First-principles data

formula, symmetry, functional, remark, result
TaFeRhPt, Pmmm, r2SCAN, -, shortest Fe–Pt distance 2.70 Å; shortest Ta–Rh distance 2.70 Å
Mn4Se3S2, C2/m, r2SCAN, "metallic, and in good metals electrons carry most of the heat", bulk-to-shear modulus ratio 1.79; vl 4.54 km s⁻¹; transverse sound velocity 2.57 km s⁻¹; average speed of sound 2.86 km s⁻¹; ΘD 314 K; minimum lattice thermal conductivity κ_min 0.74 W/m·K
Y2SnS4, C2/m, r²SCAN+rVV10 shifted to the HSE06 gap, -, "refractive index (589 nm, 20° from c) 2.91; refractive index nb at 589 nm 2.97; refractive index n at 45° from [100] (λ = 589 nm) 3.36"
Nb3Mo13, Pm-3m, r2SCAN, -, reflectivity at 450 nm 60 %; reflectivity at 550 nm 59 %; reflectivity at 633 nm 60 %; reflectivity at 650 nm 61 %
SrPuRuO6, P-31c, r²SCAN+U, -, E_f -2.41 eV atom⁻¹
Li8Nd7Ge10, Cmmm, r2SCAN, -, E_f -0.78 eV atom⁻¹
Pb2TmPaS6, R3, HSE06, 4f levels left out, calculated minimum direct band gap 2.84 eV; calculated band gap with SOC 2.32 eV; calculated minimum direct band gap with spin-orbit coupling 2.58 eV
Mg2IrIn, I-4m2, r2SCAN, -, CIELAB lightness 75; CIELAB red-green coordinate a* -2; CIELAB b* -3; chroma (C*ab) 4